amorphous In-Ga-Zn-O (In:Ga:Zn = 1:2:1), O atom (bonded to 2 Ga and 1 Zn; 3.67 Å from the defect) at interstitial H (charge +1; as a hydroxyl; nearest metals Ga at 2.5 Å, Ga at 2.5 Å, In at 2.6 Å, Ga at 2.9 Å and Ga at 3.3 Å) by r²SCAN (remark: not checked against measurements; a learned potential made the glass; without the cell's charged background, about 0.2 eV higher per unit of positive charge; with the core hole its sign may differ) -> ΔE_B(O 1s, initial state) with respect to the pristine-film O average 0.35 eV, O 1s BE shift (initial state only, same atom, defective minus pristine) 0.19 eV
isolated neutral Ne–Sb atom pair, lowest electronic state found, interaction energy divided by the bare nuclear Coulomb repulsion by scalar-relativistic r²SCAN (remark: not checked against measurements) -> screening function at r = 0.2 Å 0.252, screening function at r = 0.25 Å 0.194, screening function at r = 0.3 Å 0.154, screening function at r = 0.35 Å 0.125, screening function at r = 0.4 Å 0.103, screening function at r = 0.45 Å 0.0835
V_N in an amorphous-ZrO2 stack between TiN(001) electrodes, electrode site coordinated to 6 Ti, 4.2 Å in from interface 1, density per area 8.6×10¹³ cm⁻² by r²SCAN (remark: one site in one model; the oxide holds a little charge at the Fermi level; only its sign was checked against measurements) -> electron injection barrier shift (positive = EWF increase) -0.02 eV
interstitial O2 molecule in a-InZnO with In:Zn = 1:3, site next to a void, relaxing at q = 0 to triplet O2 with one O–Zn bond of 2.27 Å and no metal bond on the other O by r²SCAN (remark: a learned potential made the glass; not checked against measurements, and a related check on crystals missed; one site in one model; includes a lasting rearrangement of the glass) -> (0/-2) transition level below the conduction band 0.30 eV, (-1/-2) double acceptor level below the conduction band 0.02 eV
Cu substitutional at the Pt site of freestanding single-layer 1T-PtSe2 by r²SCAN+rVV10 (remark: a lower bound, as the guest's own compounds aren't counted; not checked against measurements) -> defect formation energy in the neutral charge state, Pt-rich limit, bulk fcc Cu as the Cu reservoir 1.89 eV, defect formation energy in the neutral charge state, Se-rich limit, bulk fcc Cu as the Cu reservoir 0.83 eV
wurtzite AlN with In on 12.5% of the cation sites and La on 12.5% of the cation sites, stress-free, one quasi-random Al36In6La6N48 cell by HSE (remark: the same calculation in r2SCAN+rVV10 missed its lab check) -> electronic dielectric constant in the basal plane 4.98, extraordinary component of the high-frequency dielectric tensor, E ∥ c 5.12
isolated neutral Cl–I atom pair, state: lowest found, energy reference: free atoms by scalar-relativistic r²SCAN (remark: not checked against measurements) -> pair potential V(r) at r = 2 Å -1.078 eV, pair potential V(r) at r = 2.2 Å -2.281 eV
splitting of surface-bound MoNF4 into surface-bound MoF4 and one nitrogen adatom on the (001) face of beta-Mo2N terminated by molybdenum and nitrogen by optB88-vdW//rev-vdW-DF2 (remark: this method puts whole depositions too far uphill) -> energy change of the surface reaction, each species adsorbed on its own -0.35 eV
BI3 on Mo(110) with 23.2 preadsorbed B atoms per nm², in-plane cell area 1.12 nm² by optB88-vdW//rev-vdW-DF2 (remark: the same calculation in rev-vdW-DF2 missed its lab check on clean surfaces; an adsorbed state may be short-lived) -> E_ad (negative = bound) -1.68 eV
amorphous In-Ga-Zn-O (In:Ga:Zn = 1:1:4), O atom (neighbours Zn at 2.05 Å (which has 5 O), Zn at 2.05 Å (4 O), In at 2.15 Å (5 O), In at 2.22 Å (4 O); 2.39 Å from the defect) at an O vacancy (charge +1; the missing O was bonded to 2 In and 2 Zn; nearest metals In at 1.7 Å, Zn at 2.0 Å, Zn at 2.3 Å, Ga at 3.0 Å and In at 3.1 Å) by r²SCAN (remark: not checked against measurements; a learned potential made the glass; this form is never the stable one in HSE06) -> isotropic ¹⁷O hyperfine constant a_iso -37.7 MHz, smallest-magnitude ¹⁷O A-tensor principal component -26.9 MHz, intermediate-magnitude ¹⁷O A-tensor principal component -27.1 MHz, largest-magnitude principal value of the ¹⁷O hyperfine tensor -59.2 MHz
regular In–O bond near the interface between amorphous InGaZnO4 and amorphous Al2O3 on top of it, 3.3 Å into the amorphous InGaZnO4 from interface 2, total charge 0, reaction: In-O + NH3 → In-NH2 + H-O by r²SCAN+rVV10 + transition-state theory with a kT/h prefactor (remark: one path at one site in one model; not checked against measurements) -> lg(k_f/s⁻¹), ZPE-corrected, at 125 °C 1.4, lg(k_f/s⁻¹), ZPE-corrected, at 400 °C 6.3, log10 of the reverse-reaction rate per second with zero-point vibrational energy correction, 125 °C 6.9, log10 of the reverse-reaction rate per second with zero-point vibrational energy correction, 400 °C 9.6
gas-phase reaction TiCp2Cl2 → TiCp2Cl + Cl by a collision-limit estimate on PBE0-D3(BJ) (remark: not checked against measurements) -> log10(k∞,max/s⁻¹) at 200 °C -15.4, log10(k∞,max/s⁻¹) at 300 °C -9.7, log10(k∞,max/s⁻¹) at 400 °C -5.7